Calculated properties

r²SCAN gives HfMn8Al3 (P3m1, No. 156) a nearest-neighbour Mn–Mn distance of 2.41 angstrom, a nearest-neighbour Mn–Al distance of 2.81 angstrom, a nearest-neighbour Hf–Al distance of 2.85 angstrom and a nearest-neighbour Al–Al distance of 2.90 angstrom.
r²SCAN gives MnSn (P63/mmc, No. 194) a nearest-neighbour Mn–Sn distance of 2.76 angstrom.
r²SCAN gives CuSb3(PO4)6 (R3) a nearest-neighbour P–O distance of 1.49 angstrom, a nearest-neighbour Cu–O distance of 1.95 angstrom and a nearest-neighbour Sb–O distance of 1.95 angstrom.
r²SCAN predicts that TlBe2PuF8 (R-3, No. 148) has a nearest-neighbour Be–F distance of 1.48 angstrom, a nearest-neighbour Pu–F distance of 2.31 angstrom and a nearest-neighbour Tl–F distance of 2.94 angstrom.